Calculated properties

We ran DFT (r2SCAN) on monoclinic TiIrZn2 [P2_1/m, #11] and found that its real part of the dielectric constant at a wavelength of 633 nm is 3.1 and its imaginary permittivity ε″ at 633 nm is 21. When cubic Rb2LiInF6 [Fm-3m, #225] is calculated with DFT (r2SCAN), the calculated VBM–CBM gap is 6.5 eV. We ran r2SCAN+U on La2NiRuO6 [R-3] and found that its m_h (∥ ab) is 14 m₀ and its m*_h,∥c is 4.0 m₀. We ran DFT (r2SCAN) on B2 NiAl [Pm-3m] and found that its unscreened Drude plasma frequency ħω_p is 7.30 eV, its lowest plasmon frequency is 18.15 eV, its solar absorptance α_s (opaque) is 37 %, its visible light transmission (VLT) through a 10 nm film is 43 % and its absorptive part ε_2 of the interband dielectric function averaged from 800 to 2500 nm is 2.4.